Simulation summary

Formula, Symmetry, Method, Average DOS within approximately ±0.4 eV of the Fermi level [states/eV per atom]
CrWN2, "P-3m1, trigonal", DFT (PBEsol), 0.642